| Crystal | Theory | d(Al_ads–Cu_surf), shortest [Å] | Shortest Al(adsorbate)–Al(surface) bond length [Å] | d(H_ads–Al_surf), shortest [Å] | Longest Al-H bond length in the adsorbate [Å] |
|---|---|---|---|---|---|
| AlH3 on the Al/Cu-terminated (101) facet of the θ phase of CuAl2 | rev-vdW-DF2 | 2.43 | 2.75 | 1.77 | 1.75 |